Formula & Case & Method & Remark & Result \\
\hline
rhombohedral Sb₂Te₃ & Cr incorporated on the Sb sublattice (CrSb), with the pure elements as reservoirs & r2SCAN+rVV10 with HSE06 band edges & an unsure finite-size correction; not checked against measurements & E_form (EF at midgap) -0.53 eV; stable charge state q at midgap EF 0.00 e \\
gaseous PH2F & name: fluorophosphine & ωB97M-V//ωB97X-D3(BJ) & - & E(cation, optimized) − E(cation, neutral geometry) -0.64 eV \\
aqueous cleavage of the Si-O bond of Si(OSi(OH)3)2(OH)-OSi(OH)3 (a cluster model of SiO2) by F⁻ & 3 further explicit waters, etchant at 1 mol/L, associative path & ωB97M-V/SMD//B3LYP-D4 & this method missed its lab check & overall free-energy barrier ΔG‡ (25 °C, largest climb from the reactants or any earlier minimum) 57.6 kJ mol⁻¹; base-10 logarithm of the per-bond Eyring rate in s⁻¹ at 25 °C and an etchant concentration of 1 mol L⁻¹ 2.7; log_10 of the second-order transition-state theory rate constant per bond in M⁻¹ s⁻¹ (25 °C, dilute limit) 3.7 \\
the gas-phase dissociation Cu(acac)(C2H4) → Cu(acac) + C2H4 & acac: acetylacetonato & PBE0-D3(BJ)//ωB97X-D3(BJ) & not checked against measurements & dissociation energy at 0 K 1.66 eV \\